First-principles data

compound; system; functional; average Bader charge of Zr [e]; average Bader charge of O [e]
polar o-phase of ZrO2 (Pca2₁); (011)-oriented film, -2% biaxial strain; r²SCAN+rVV10; 2.69; -1.34